Compound & Space group & System & Functional & Remark & Result & expt. \\
\hline
tetragonal Cs2AgI & P4/mmm, tetragonal & - & evGW0@r2SCAN & - & calculated E_gap 2.38 eV & - \\
tetragonal KCaBi & P4/nmm, tetragonal & - & r2SCAN meta-GGA & - & largest normal-mode wavenumber at the simulation cell's Brillouin-zone center 221.2 cm^-1 & - \\
tetragonal Ti2Co & I4/mcm, tetragonal & on the lattice of Zr2Co & TPSS & - & density of states N(E) averaged over approximately EF ± 0.2 eV 1.373 states/eV per atom & - \\
tetragonal LiCo2GaS4 & I-42m, tetragonal & - & DFT (PBEsol) & - & bulk elastic modulus 63 GPa & - \\
monoclinic Na2TlGaSe6 & Cm, monoclinic & - & DFT (PBEsol) & - & G_VRH 10.19 GPa; Young's modulus (Voigt–Reuss–Hill average) 26.10 GPa; Poisson's ratio (Voigt–Reuss–Hill average) 0.281; longitudinal sound speed in the polycrystalline material 2.531 km/s; isotropic aggregate VS 1.398 km/s; elastic Debye temperature θD 158.0 K & - \\
cubic Nb3CrC4 & Pm-3m, cubic & +2% biaxial strain in the (001) plane & HSE06 hybrid DFT & - & density of states N(E) averaged over approximately EF ± 0.2 eV 0.256 states/eV per atom; spin polarisation near the Fermi level -15.49 %; largest local magnetic moment (spin contribution) 2.553 μB; strain energy 17.33 meV per atom; mean biaxial stress (tension positive) 12.69 GPa & - \\
La2Al2Se3S & Pm & - & HISS & - & calculated E_gap 1.84 eV & - \\
tetragonal LuVSe4 & I4_1/a, tetragonal & - & SevenNet-l3i5 (machine-learned potential) & - & formation enthalpy -0.90 eV/atom & - \\
tetragonal CaRu2GeAs & I4mm, tetragonal & - & optB88-vdW & - & c33 142.4 GPa; c44 42.52 GPa; Poisson's ratio (Voigt–Reuss–Hill average) 0.288; longitudinal sound speed in the polycrystalline material 4.979 km/s; isotropic aggregate VS 2.715 km/s; elastic Debye temperature θD 340.6 K & - \\
monoclinic Y2NaAgS4 & Pm, monoclinic & - & DFT-LDA & - & mean atomic volume 21.8 Å³/atom & - \\
tetragonal Ag2GaBO4 & I-4, tetragonal & +1.5% biaxial strain in the (001) plane, other dimensions held & HSE06 hybrid DFT & - & softest optical mode frequency at q = 0 (negative if unstable) 72.03 cm^-1 & - \\
hexagonal Nb3AlC2 & P6_3/mmc, hexagonal & - & DFT (PBEsol) & - & electrical resistivity at 300 K 44.0 uOhm cm & - \\
monoclinic Nb4Pt & C2/m, monoclinic & - & MACE-MPA-0 (machine-learned potential) & without LO-TO splitting & top zone-centre optical mode 214 cm^-1 & - \\
Hf2TiPt9 & P-3m1 & - & vdW-DF-C09 & - & density of states N(E) averaged over approximately EF ± 0.4 eV 0.459 states/eV per atom & - \\
monoclinic ZrWSe2Te2 & P2/m, monoclinic & - & optB86b-vdW & - & density of states N(E) averaged over approximately EF ± 0.2 eV 0.577 states/eV per atom & - \\
3C-elemental silver & - & - & DFT (PBEsol) & - & total EPC strength λ 0.123; electron MFP at 300 K 52.96 nm & electron–phonon coupling constant = 0.1 (point-contact (transport-like) lambda, free-electron model, point-contact spectroscopy) \\
trigonal Zn3SSe2 & P3m1, trigonal & - & MACE-MPA-0 (machine-learned potential) & without LO-TO splitting & top zone-centre optical mode 297 cm^-1 & - \\
monoclinic TiSSe & P2_1/m, monoclinic & - & r2SCAN+rVV10 & - & ρ_calc 4.224 g/cc; nearest-neighbor distance averaged over all atoms 2.453 angstrom; unit-cell edge length a 5.980 angstrom; lattice parameter b 3.473 angstrom; cell length c 6.017 angstrom; β angle of the conventional unit cell 90.86 degrees & - \\
orthorhombic Sc3GaO & Pmmm, orthorhombic & - & vdW-DF3-opt2 & - & mean atomic volume 16.5 Å³/atom & - \\
rhombohedral Y2SbTe & R-3m, rhombohedral & - & DFT (PBEsol) & - & softest optical mode frequency at q = 0 (negative if unstable) 119.2 cm^-1; ρab (phonon-limited, 300 K) 20.51 uOhm cm; c-axis resistivity due to electron-phonon scattering at 300 K 21.69 uOhm cm; total EPC strength λ 0.300; electron MFP at 300 K 8.793 nm & - \\
tetragonal Ta2Tl & I4/mmm, tetragonal & - & rSCAN & - & mean atomic volume 19.6 Å³/atom & - \\
Cu2Ga2S3Te & P3m1 & - & rVV10 & - & density of states N(E) averaged over approximately EF ± 0.2 eV 0.349 states/eV per atom & - \\
BaRh3B2 & P6/mmm & +2% biaxial strain in the (0001) plane & optB88-vdW & - & calculated E_gap 0.00 eV & - \\
orthorhombic MgLaAgSi2 & F222, orthorhombic & - & OFR2 & - & mean atomic volume 20.0 Å³/atom & - \\